First-principles data

According to r2SCAN+rVV10 on rev-vdW-DF2 geometries, an ordered monolayer of the amine C8H19N (R-NH2 → RNH2*, R = octyl) on pristine RuO2(110) (2-molecule cell, 3.4 molecules/nm²) (remark: not checked against measurements; r2SCAN+rVV10's magnetism here may be an artefact) has a bare-surface work function Φ0 of 5.61 eV.

At the BEEF-vdW on rev-vdW-DF2 geometries level, an ordered monolayer of the carboxylic acid C13H10O2 (R-COOH → RCOO* + ½ H2, R = biphenyl-4-yl) on bare Ta(110) (3.72 molecules per nm², 2 per cell) (remark: not checked against measurements) shows a bare-surface work function Φ0 of 5.01 eV.

At the BEEF-vdW on rev-vdW-DF2 geometries level, an ordered monolayer of the alkyne C12H5F17 (R-C≡CH → RCC* + ½ H2, R = 1H,1H,2H,2H-perfluorodecyl) on clean Ir(111) (1-molecule cell, 2.62 molecules/nm²) (remark: not checked against measurements) shows a bare-surface work function Φ0 of 5.72 eV.

According to r2SCAN+rVV10 on rev-vdW-DF2 geometries, an ordered monolayer of the carboxylic acid C9H18O2 (R-COOH → RCOO* + ½ H2, R = octyl) on clean Nb(110) (2-molecule cell, 5.21 molecules/nm²) (remark: not checked against measurements) has a bare-surface work function Φ0 of 4.67 eV.